At the r2SCAN meta-GGA level, the (210) surface of Y2MgCu2 (space group P4/mbm) shows a specific surface energy of 1.23 J/m2.
At the r2SCAN meta-GGA level, the (10-11) surface of Y2Mn2Co15 (space group R-3m) shows a specific surface energy of 2.05 J/m2.
At the r2SCAN meta-GGA level, a neutral Ir vacancy in La23Mg4Ir7 (space group P63mc) (Ir-rich) shows an E_f of 2.48 eV.
According to DFT (PBEsol), the (11-21) surface of Sr5Bi3 (space group P63/mcm) has a work function φ of 2.47 eV.
According to r²SCAN+U, triclinic Li4Ni3Sn5O16 (lithium nickel tin oxide) (space group P1, no. 1) has a ρ of 5.73 g cm⁻³ and an energy above the convex hull of competing phases of 19 meV/atom.
According to r2SCAN meta-GGA, tetragonal Hf8Zr2NiSb5 (hafnium zirconium nickel antimonide) (space group I422, no. 97) has a ρ of 11.34 g cm⁻³, an energy above the convex hull of competing phases of 37 meV/atom, a cohesion energy of 5.56 eV per atom and a DOS at the Fermi level of 0.59 per eV per atom.
According to r2SCAN meta-GGA, orthorhombic lithium metagermanate (space group Cmc21, no. 36) has a ρ of 3.53 g cm⁻³, an energy above the convex hull of competing phases of 5 meV/atom and a cohesion energy of 4.72 eV per atom. When Li2GeO3 (Cmc21) is measured, the density is 3.53 g/cm³ (orthorhombic).
According to rev-vdW-DF2, monoclinic LaAsS4 (space group P21/m, no. 11) has an atomic volume of 25.8 Å³/atom.